DFT results

crystal	case	functional	remark	result
polar orthorhombic (Pca21) ZrO2 with Ba on 3.12% of the cation sites and Ta on 6.25% of the cation sites	stress-free, one quasi-random Zr29Ta2BaO64 cell, uniform polarization reversal with oxygen crossing the cation planes, through Pbcm	DFT-r2SCAN	the same calculation in r2SCAN+rVV10 missed its lab check; real films switch at far lower fields	theoretical intrinsic coercivity from the steepest slope of the polarization-reversal path, forward 14.5 MV/cm; intrinsic coercive field from the maximum slope of the switching path, backward 15.3 MV/cm
bare GaAs(110)	surface Ga atom (bonded to 3 As, and to N of the adsorbate; 0.2 Å below the adsorbate-free surface's top heavy atom) beside the adsorbed product of the step N2H4 → NHNH2* + H* (N2H4 dissociates at a bond to H), coverage 0.74 per nm²	r2SCAN ΔSCF on r2SCAN+rVV10 geometries	its lab check passed, but had no case like this; the product may have lower forms	Ga 2p3/2 CLS relative to the substrate component -0.05 eV; Ga 2p3/2 core-level shift excluding final-state screening, relative to the same line of the substrate -0.41 eV; final-state component of the Ga 2p3/2 CLS (referenced to the substrate line) 0.36 eV